tetragonal Al₂RhRu (P4/mmm, No. 123) by DFT-PBEsol (remark: doubtful: the average over energy may be far from the value at the Fermi level itself, and can even change the other way) → average DOS within approximately ±0.4 eV of the Fermi level 0.494 states/eV per atom
trigonal ZrSeTe (P3m1, No. 156) by DFT (LDA) → average DOS within approximately ±0.4 eV of the Fermi level 0.252 states/eV per atom
C15 V₂Ta (Fd3̄m, No. 227) by rVV10 → average DOS within approximately ±0.4 eV of the Fermi level 1.377 states/eV per atom
tetragonal Pd₂SrAs₂ (P4/mmm, No. 123) by revPBE → average DOS within approximately ±0.4 eV of the Fermi level 0.415 states/eV per atom
trigonal AlWTiC (P3̄m1, No. 164) by DFT-PBE → average DOS within approximately ±0.4 eV of the Fermi level 0.367 states/eV per atom
orthorhombic Pd₅PtSi₃ (Amm2, No. 38), neutral Pt antisite on the Si site (Pt_{Si}) (next to 7 Pd and 2 Pt), 36-atom cell by DFT-r2SCAN → average DOS within approximately ±0.4 eV of the Fermi level 0.337 states/eV per atom
rhombohedral InBP₂ (R3m, No. 160), C substituting for P (C_{P}) (3-fold site), under -1% of biaxial strain in the (0001) plane (on the ordered crystal's own axes), 1 in 14 by PBE+D3 → average DOS within approximately ±0.4 eV of the Fermi level 0.178 states/eV per atom
alpha-Al₁₁La₃, Hf substituting for La (Hf_{La}) (site 1 of 2), 16.7% Hf by SCAN → average DOS within approximately ±0.4 eV of the Fermi level 0.377 states/eV per atom
trigonal CrNbW₂N₄ (P3m1, No. 156), S substituting for N (S_{N}) (site 6 of 8), 12.5% S by DFT-PBEsol → average DOS within approximately ±0.4 eV of the Fermi level 0.522 states/eV per atom
orthorhombic ordered Hf₀.₅Ti₀.₅GeSi (F222, No. 22) by rev-vdW-DF2 → average DOS within approximately ±0.4 eV of the Fermi level 0.363 states/eV per atom
RuB2-type osmium diboride, Mo substituting for Os (Mo_{Os}), 1 in 8 by DFT-PBEsol → average DOS within approximately ±0.4 eV of the Fermi level 0.197 states/eV per atom
tetragonal TaSiAs (P4/nmm, No. 129), neutral interstitial H (Hᵢ), 24-atom cell by DFT-PBE → average DOS within approximately ±0.4 eV of the Fermi level 0.259 states/eV per atom
CoNi3Si8 (R-3m), As substituting for Si (site 3 of 4), 4.17% As by DFT-PBEsol → average DOS within approximately ±0.4 eV of the Fermi level 0.252 states/eV per atom
tetragonal GaCaN (P4/nmm, No. 129), O substituting for N (O_{N}), 1 in 8 by DFT-PBE (remark: doubtful: the k-mesh, or the interpolation on it, may be too coarse) → average DOS within approximately ±0.4 eV of the Fermi level 0.132 states/eV per atom
trigonal Sc₅YN₆ (P3̄m1, No. 164), neutral interstitial Li (Liᵢ), 36-atom cell by optB86b-vdW → average DOS within approximately ±0.4 eV of the Fermi level 0.072 states/eV per atom
trigonal SnSi₂ (P3m1, No. 156), Sb substituting for Sn (Sb_{Sn}) (site 1 of 4), 1 in 12 by r2SCAN+D3(BJ) → average DOS within approximately ±0.4 eV of the Fermi level 0.181 states/eV per atom
Li2Si (R-3m), Ag substituting for Li (13-fold site), 6.25% Ag by DFT-PBEsol → average DOS within approximately ±0.4 eV of the Fermi level 0.194 states/eV per atom
cubic platinum (Pt) (Fm3̄m, No. 225) by LAK (remark: doubtful) → average DOS within approximately ±0.4 eV of the Fermi level 1.513 states/eV per atom
Ga3NPAs (Cm), S substituting for As, 16.7% S by DFT-PBE → average DOS within approximately ±0.4 eV of the Fermi level 0.081 states/eV per atom
trigonal HfOTe (P3m1, No. 156), N substituting for O (N_{O}), 25% N by r2SCAN+rVV10 → average DOS within approximately ±0.4 eV of the Fermi level 0.128 states/eV per atom
hexagonal ordered Ta₀.₅Nb₀.₅C (P6̄m2, No. 187) by DFT-PBE → average DOS within approximately ±0.4 eV of the Fermi level 0.386 states/eV per atom
monoclinic ordered Ta₁.₅Nb₀.₅C (P2/m, No. 10), B substituting for C (B_{C}) (site 2 of 4), 25% B by DFT-PBEsol → average DOS within approximately ±0.4 eV of the Fermi level 0.470 states/eV per atom
monoclinic Sn₂Cu₃Ni₃ (Pm, No. 6) by DFT-r2SCAN → average DOS within approximately ±0.4 eV of the Fermi level 0.494 states/eV per atom
φ-In₂Ag by LAK (remark: doubtful) → average DOS within approximately ±0.4 eV of the Fermi level 0.417 states/eV per atom